Calculated properties

1. zinc-blende gallium antimonide [F4̄3m], chlorine replacing antimony (Cl_Sb): HSE06 hybrid DFT nearest-neighbour distance dNN of Cl (neighbour: Ga), charge +2 2.50 Å, displacement of Cl from the lattice site in charge state +2 0.35 Å, nearest-neighbour distance dNN of Cl (neighbour: Ga), charge 0 2.49 Å, displacement of Cl from the lattice site in charge state 0 1.03 Å, nearest-neighbour distance dNN of Cl (neighbour: Ga), charge -1 2.45 Å, displacement of Cl from the lattice site in charge state -1 1.32 Å